{"compound": "CoZr4", "space_group": "Ibam, orthorhombic", "method": "LDA", "remark": "doubtful: it includes the strain energy of another functional's geometry", "ΔE_f [eV/atom]": -0.1}
{"compound": "Mn3Ta2Ge", "space_group": "P6_3/mmc, hexagonal", "system": "neutral Ta-site vacancy (V(Ta)), 36-atom simulation cell, with respect to the elemental phases", "method": "HSE06", "remark": "doubtful: it includes the strain energy of another functional's geometry", "formation energy E_f [eV]": 3.3}
{"compound": "Rh5Ir4", "space_group": "I4/mmm, tetragonal", "system": "neutral O at an interstitial site (O(i)), supercell size: 27 atoms", "method": "HSE06", "DOS within ~0.4 eV of E_F [states/eV per atom]": 0.921}
{"compound": "spinel nickel germanate", "method": "mBJ", "highest spin moment of any atom [Bohr magnetons]": 1.781, "expt.": "ordered moment 2.2 μB (spinel, for Ni, neutron diffraction)"}
{"compound": "IrY2Si2", "system": "(100)-cut slab, approximately 13 Å thick, indexed in the ordered unit cell, with Lu on the outermost Y sites", "method": "HISS+SOC", "calculated bandgap [eV]": 0.0}
{"compound": "ordered Ba0.5Sr0.5CdCr2O8", "space_group": "P-4m2, tetragonal", "method": "r²SCAN+rVV10", "volume [Å³/atom]": 15}
{"compound": "YFe4Sn6", "system": "(001) film, about 9 Å thick (on the ordered crystal's own axes), with Ge for the outermost Sn", "method": "PBEsol", "electron work function [eV]": 4.8}
{"compound": "In3Ru", "system": "(100)-cut slab, approximately 7 Å thick, with Ga on the outermost In sites", "method": "LDA", "electron work function [eV]": 4.2}
{"compound": "InNi4Zr", "space_group": "F-43m, cubic", "system": "Ga substituting for In (Ga(In)), substitution level 1/4", "method": "r2SCAN", "a [Å]": 6.830, "average bond length at the dopant site (16 nearest neighbors) [Å]": 2.836, "relative change in volume per atom [%]": -1.372}
{"compound": "HgZn2S3", "space_group": "P3m1", "method": "PBEsol", "reciprocal of the direction-averaged inverse hole effective mass [m0]": 0.281, "Hill-averaged shear modulus G_H [GPa]": 25.83, "VRH-averaged elastic modulus E [GPa]": 69.04, "stiffness matrix element C11 [GPa]": 106.0, "stiffness matrix element C12 [GPa]": 49.08}
{"compound": "ordered GaP0.25As0.5Sb0.25", "space_group": "I-4, tetragonal", "method": "HSE06", "reciprocal of the direction-averaged inverse hole effective mass [m0]": 0.143}
{"compound": "Ca2CuO3", "space_group": "Immm", "system": "Zn substituting for Cu, 1 in 5", "method": "PBEsol", "DOS within ~0.4 eV of E_F [states/eV per atom]": 0.133}
{"compound": "Al5Ni(10-10) surface", "space_group": "P-3m1, trigonal", "system": "9.8 Å thick film", "method": "r2SCAN", "E_surf [J/m^2]": 1.1}
{"compound": "CaSrGe(100) surface", "space_group": "P4/nmm, tetragonal", "system": "7.3 Å thick film", "method": "MACE-MPA-0 (machine-learned potential)", "E_surf [J/m^2]": 0.6}
{"compound": "Na2H4BO4Cl", "space_group": "P4/nmm", "system": "I substituting for Cl, 1 in 4", "method": "LDA", "calculated largest gap near E_F [eV]": 4.410, "calculated HOMO-LUMO energy gap ΔE_HL [eV]": 4.410}
{"compound": "VP2O7", "space_group": "P1, triclinic", "system": "neutral O-site vacancy (v(O)) (site 2 of 4), 40-atom simulation cell, with respect to the elemental phases", "method": "PBEsol", "remark": "doubtful: it relaxed to a cell whose proportions differ from the given one's by over 8%", "formation energy E_f [eV]": 3.9}
{"compound": "CaTlInPbBr6", "space_group": "R3", "method": "r2SCAN", "electron effective mass m* [m0]": 1.16}
{"compound": "Ca2TaPt3Si4", "space_group": "C222", "system": "Ni substituting for Pt (4-fold site), 1 in 9", "method": "PBEsol", "DOS within ~0.4 eV of E_F [states/eV per atom]": 0.423}
{"compound": "LiAuH2", "space_group": "R-3m", "system": "(11-20) surface, 14.1 Å film", "method": "PBEsol", "calculated bandgap [eV]": 0.4}
{"compound": "CoLaH6", "space_group": "R-3m, rhombohedral", "system": "Nd substituting for La (Nd(La)), substitution level 1/4", "method": "PBEsol", "a [Å]": 4.467, "lattice parameter c [Å]": 10.97, "average bond length at the dopant site (12 nearest neighbors) [Å]": 2.422, "relative change in volume per atom [%]": -1.625}
{"compound": "GaZn3Ca", "space_group": "I4mm, tetragonal", "system": "Li substituting for Ga (Li(Ga)), substitution level 1/5", "method": "PBEsol", "ΔE_sub [eV]": 0.9}
{"compound": "OsAl", "space_group": "Pm-3m", "system": "(110) surface, 12.7 Å film", "method": "HSE06", "DOS within ~0.2 eV of E_F [states/eV per atom]": 0.613}
{"compound": "InCa5", "space_group": "P4/mmm, tetragonal", "system": "Ag substituting for In (Ag(In)), substitution level 1/4", "method": "HSE06", "ΔE_sub [eV]": 0.5}
{"compound": "Mo3RbSe3(10-10) surface", "space_group": "P6_3/m, hexagonal", "system": "8.0 Å thick film", "method": "r²SCAN+D3(BJ)", "E_surf [J/m^2]": 0.3}